First-principles data

Formula & Space group & Case & Functional & Remark & Result \\
\hline
HfZrO4 (HZO) & Pc & oxygen–zirconium divacancy (v_O–v_Zr), O site, 2 Hf + 1 Zr neighbours at a mean 2.11 Å, net moment 0 μB at charge +2 and 1 μB at charge +1, metastable form at charge +2 & DFT (r2SCAN) & a lower electronic state was found; one charge would lose its carrier to a band; one vibration describes it poorly; such values missed their lab check & effective vibrational energy ħΩ of the charge +2 state along the +2/+1 configuration coordinate 22 meV; Huang–Rhys factor for lattice relaxation after the charge-state change +2 → +1, evaluated in charge state +1 46; effective vibrational energy ħΩ of the charge +1 state along the +2/+1 configuration coordinate 36 meV; 0 K emission peak width (FWHM) for capture of a CBM electron by the +2 charge state 0.68 eV \\
monoclinic HfO2 & P21/c & vacancy of Hf next to interstitial H, net spin 0 μB at charge +1 and 1 μB at charge 0, in a metastable form at charge +1 & hybrid DFT (HSE06) & may be a broken-symmetry spin state; such values missed their lab check & effective vibrational energy ħΩ of the charge +1 state along the +1/0 configuration coordinate 24 meV; reorganization energy in charge state 0, from the optimized geometry of charge state +1 1.13 eV; Huang–Rhys factor for lattice relaxation after the charge-state change +1 → 0, evaluated in charge state 0 34; effective vibrational energy ħΩ of the charge 0 state along the +1/0 configuration coordinate 27 meV; 0 K emission peak width (FWHM) for capture of a CBM electron by the +1 charge state 0.51 eV \\
HfSiO4 & I41/amd & N on O's site, net spin 1 μB at charge +2 and 0 μB at charge +1, in a metastable form at charge +2 & DFT (r2SCAN) & one charge is never the lowest (negative U); the same atoms are lower as another defect; the spin is unsure; such values missed their lab check & effective vibrational energy ħΩ of the charge +2 state along the +2/+1 configuration coordinate 36 meV; reorganization energy in charge state +1, from the optimized geometry of charge state +2 1.32 eV; Huang–Rhys factor for lattice relaxation after the charge-state change +2 → +1, evaluated in charge state +1 28; effective vibrational energy ħΩ of the charge +1 state along the +2/+1 configuration coordinate 40 meV; 0 K emission peak width (FWHM) for capture of a CBM electron by the +2 charge state 0.62 eV \\
rutile tin dioxide & P4_2/mnm & Ca on the Sn site (Ca_Sn), spin magnetic moments of 2 and 3 μB in charge states +2 and +1, respectively, metastable in charge state +2 & hybrid DFT (HSE06) & may be a broken-symmetry spin state; the spin is unsure; one charge would lose its carrier to a band; such values missed their lab check & effective vibrational energy ħΩ of the charge +2 state along the +2/+1 configuration coordinate 26 meV; reorganization energy in charge state +1, from the optimized geometry of charge state +2 1.08 eV; Huang–Rhys factor for lattice relaxation after the charge-state change +2 → +1, evaluated in charge state +1 29; effective vibrational energy ħΩ of the charge +1 state along the +2/+1 configuration coordinate 31 meV \\
rhombohedral LaAlO3 & R-3c & vacancy of Al, net spin 1 μB at charge -2 and 0 μB at charge -3 & HISS & one charge is never the lowest (negative U); such values missed their lab check & effective vibrational energy ħΩ of the charge -2 state along the -2/-3 configuration coordinate 26 meV; reorganization energy in charge state -3, from the optimized geometry of charge state -2 1.62 eV; Huang–Rhys factor for lattice relaxation after the charge-state change -2 → -3, evaluated in charge state -3 49; effective vibrational energy ħΩ of the charge -3 state along the -2/-3 configuration coordinate 29 meV; 0 K emission peak width (FWHM) for capture of a CBM electron by the -2 charge state 0.60 eV \\
m-zirconia & - & native O interstitial (O_i), total spin moment of 1 μB in the +1 charge state and 0 μB in the 0 charge state & hybrid DFT (HSE06) & one charge is never the lowest (negative U); one vibration describes it poorly; such values missed their lab check & effective vibrational energy ħΩ of the charge +1 state along the +1/0 configuration coordinate 26 meV; Huang–Rhys factor for lattice relaxation after the charge-state change +1 → 0, evaluated in charge state 0 49; effective vibrational energy ħΩ of the charge 0 state along the +1/0 configuration coordinate 32 meV; 0 K emission peak width (FWHM) for capture of a CBM electron by the +1 charge state 0.42 eV \\
B4 zinc oxide & - & Bi on the Zn site (Bi_Zn), total spin moment of 0 μB in the +3 charge state and 1 μB in the +2 charge state & DFT (r2SCAN) & one charge would lose its carrier to a band; such values missed their lab check & effective vibrational energy ħΩ of the charge +3 state along the +3/+2 configuration coordinate 23 meV; reorganization energy in charge state +2, from the optimized geometry of charge state +3 0.89 eV; Huang–Rhys factor for lattice relaxation after the charge-state change +3 → +2, evaluated in charge state +2 29; effective vibrational energy ħΩ of the charge +2 state along the +3/+2 configuration coordinate 27 meV; 0 K emission peak width (FWHM) for capture of a CBM electron by the +3 charge state 0.34 eV \\
rutile titanium dioxide & - & missing Ti atom (v_Ti), spin magnetic moments of 1 and 0 μB in charge states -1 and -2, respectively, metastable in charge state -2 & DFT (r2SCAN) & one charge is never the lowest (negative U); depends on the cell's size; such values missed their lab check & effective vibrational energy ħΩ of the charge -1 state along the -1/-2 configuration coordinate 32 meV; reorganization energy in charge state -2, from the optimized geometry of charge state -1 1.29 eV; Huang–Rhys factor for lattice relaxation after the charge-state change -1 → -2, evaluated in charge state -2 30; effective vibrational energy ħΩ of the charge -2 state along the -1/-2 configuration coordinate 38 meV \\